Simulation summary

HSE06@PBE predicts that trigonal GaInS2 (#164) (on the lattice of InGaSe2) has a calculated E_g of 1.2 eV.
B3LYP gives orthorhombic SnSi2O6 (#21) (at 3 GPa) a calculated E_g (direct) of 5.428 eV.
PET-OMat-S (machine-learned potential) predicts that rhombohedral NiRuTa2Si2 (#166) has a bulk modulus of 160 GPa.
GGA-PBE gives tetragonal In2PSb (#115) (remark: doubtful) a Hill shear modulus of 22.16 GPa, an E_VRH of 57.26 GPa, an elastic tensor component C11 of 77.14 GPa, an elastic tensor component C12 of 25.47 GPa, an elastic tensor component C13 of 34.82 GPa and an elastic tensor component C33 of 68.34 GPa.